First-principles data

Compound & System & Method & Remark & C 1s core-level binding energy (CLBE, from the surface's pre-adsorption vacuum level, aligned to one measured peak) [eV] \\
\hline
low-cristobalite SiO₂ (101) facet terminated by single silanols at 4.9/nm² & C atom (in C7H13N2Zr; bonded to 3 H and N; one of 2 alike) of the adsorbed product of the step O-Zr(C5H5)(NMe2)2* + NH3 → O-Zr(C5H5)(NH2)(NMe2)* + HNMe2 (earlier: ZrCp(NMe2)3 binds at O-H and loses NMe2 as HNMe2), 0.61 nm⁻² coverage & HSE06 ΔSCF on r2SCAN+rVV10 geometries & its lab check passed, but had no case like this; the product may have lower forms & 291.30 \\